Calculated properties

gaseous FeBr, name: iron monobromide by ωB97X-D3(BJ) (remark: a ground state's spin is unsure) => Hirshfeld charge q(Fe) 0.29 e, Hirshfeld charge q(Br) -0.29 e, net Hirshfeld spin population at the Fe site 4.77, net Hirshfeld spin population at the Br site 0.23
benzotriazole adsorbed on α-cristobalite SiO2(101) with 2.4 OSiMe3 and 2.4 OH per nm², adsorbed without dissociation, 0.61/nm² by ωB97M-V//r2SCAN+rVV10 (remark: not checked against measurements; distant slab atoms move, so it may depend on the cell's size; one of several forms of this termination) => electronic adsorption energy ΔE_ads, exothermic negative -1.08 eV
clean Ru(0001), reaction Ru(chd)(CO)3 → C9H7O3Ru* + H* (by C-H scission; Ru(chd)(CO)3 = tricarbonyl(1,3-cyclohexadiene)ruthenium) at a full inhibitor layer of acetic acid (bound by AcOH → C2H3O2* + ½ H2; 7.6 per nm²), less one molecule per cell,, 1.57 nm² supercell, gas pressure 10 Pa by transition-state theory on optB88-vdW//r2SCAN+rVV10 (remark: not checked against measurements; a product has no bond to the surface, and might desorb; assumes that the H is carried off; with estimated vibrations) => common logarithm of the net per-site reaction rate in s⁻¹ at 150 °C, competition from other reactions ignored -18.1, common logarithm of the net per-site reaction rate in s⁻¹ at 250 °C, competition from other reactions ignored -15.4, common logarithm of the net per-site reaction rate in s⁻¹ at 350 °C, competition from other reactions ignored -13.5
the C11b MoSi2(110) / 4 atomic planes of bcc Mo(110) / C11b MoSi2(110) junction, listed from the bottom up, matched at 4:10:4 surface cells, strained by up to 0.9%, each crystal's close-packed rows turned from the last one's by 4° then 4° by r2SCAN (remark: an idealized interface) => interlayer spacing (between the lower MoSi2 and the Mo) 2.31 Å, minimum Si–Mo separation between the underlying MoSi2 and the Mo film 2.59 Å, shortest Mo-Mo distance (between the lower MoSi2 and the Mo) 2.73 Å
O2Ti (space group P42/mnm, no. 136), shear displacement by [001] across the (010) plane, glide plane in the 0.90 Å interlayer gap by PBEsol on r2SCAN geometries (remark: not checked against measurements; the crystal is soft or unstable, so it depends on the cell's height) => unstable stacking fault energy γ_usf with in-plane relaxation also allowed 1434 mJ/m²
cation-codoped polar orthorhombic Hf0.5Zr0.5O2 containing Y (3.12% of cation sites) and Ta (3.12% of cation sites), no applied stress, Hf15Zr15YTaO64 quasirandom supercell (one configuration), homogeneous reversal via polar-spacer layer interchange by r2SCAN (remark: not checked against measurements) => relative energy of the reversed state (initial state = 0, dopants not redistributed) -0.1 meV per formula unit, Psp (half the switching charge along c) 51.4 μC cm⁻²
amorphous oxide of In and Zn in the atomic ratio 1:1, Zn atom (bonded to 5 O; to 4 O without the defect; 3.07 Å from the defect) at an O vacancy (charge +2; the missing O was bonded to 2 In and 2 Zn; nearest metals Zn at 2.3 Å, In at 2.5 Å, In at 2.7 Å, Zn at 3.1 Å and Zn at 3.2 Å) by r2SCAN (remark: not checked against measurements; a learned potential made the glass; without the cell's charged background, about 0.2 eV higher per unit of positive charge; with the core hole its sign may differ) => Zn 1s binding energy shift without final-state effects, relative to the Zn average in the defect-free film 0.18 eV, initial-state contribution to the Zn 1s binding energy shift, referenced to the same atom with no defect present 0.13 eV
gas-phase reaction Hf(CH3O)(MeCp)2(CH3) + SiH3NHSiH3 → Hf(N(SiH3)2)(MeCp)2(CH3) + CH3OH, second reactant: a molecular model of an imide bridge; surface modeled: silicon nitride by ωB97X-D3(BJ) => singlet TS entropy relative to isolated reactants (T = 298 K, p = 1 bar) -237.8 J/(mol K), ZPE contribution to ΔH‡ relative to the separated reactants on the singlet surface 3.0 kJ mol⁻¹
ZrO2 (polar orthorhombic Pca2₁) doped with Ba on 6.25% of the cation sublattice and charge-balanced by vacancies on 3.12% of O sites, biaxially strained (+2%) (111) film, one Zr30Ba2O62 special quasi-random supercell, monodomain state, direction 1 the long axis and direction 3 the polar axis, with P measured from fluorite by r2SCAN+rVV10 (remark: not checked against measurements; the polar phase is strongly distorted) => stiffness tensor element c44 70 GPa, stiffness tensor element c55 28 GPa, stiffness tensor element c66 45 GPa
OH-terminated a-MoO3 (4.1 OH/nm²) as a model for molybdenum native oxide, MoCl5 adsorbed on a full inhibitor layer of 3-hexyne (bound by hexyne + H* → C6H11*; 2.7 per nm²), 1.46 nm² supercell, gas pressure 10 Pa by transition-state theory on HSE06-D3(BJ)//r2SCAN+rVV10 (remark: not checked against measurements; one patch of a glass that a learned potential made; with estimated vibrations) => lg θeq for molecular adsorption at 400 °C, with no reactions considered -9.8
anatase TiO2 with 1 In for Ti and 1 P for Ti in 8 formula units, lowest arrangement found, stress-free, space group Cm, the ideal anatase cell's axes a ≤ b by r2SCAN+rVV10 (remark: not checked against measurements; the cell is polar, so this may be a frozen ferroelectric's response; includes local shifts around the defects) => P_ion (formal charges) 14.0 μC cm⁻²
wurtzite-type AlN with magnesium substituted on 25% and silicon on 25% of the cation sites, zero stress, single Al24Mg12Si12N48 SQS, homogeneous polarization switching via the nonpolar h-BN-like phase by LDA (remark: the same calculation in r2SCAN+rVV10 missed its lab check; real films switch at far lower fields) => homogeneous-switching coercive field from the path's steepest slope, forward 31.2 MV/cm, intrinsic coercive field from max. dE/dP along the path, backward switching 29.3 MV/cm